First-principles data

Task: estimate the HSEsol result for In₂GaP₂As (space group Imm2, no. 44).
Answer: computed energy band gap 1.31 eV

Task: estimate the r2SCAN meta-GGA result for Sb₆C₅Se₅ (space group Cm, no. 8).
Answer: computed energy band gap 0.00 eV

Task: estimate the vdW-DF-C09 result for BiFeO3 (space group R3m) (remark: doubtful: it includes the strain energy of another functional's geometry).
Answer: E_form -1.35 eV atom⁻¹

Task: estimate the DFT-LDA result for SeBr (space group Aea2) (at 6 GPa).
Answer: reciprocal of the direction-averaged inverse hole effective mass 0.487 m0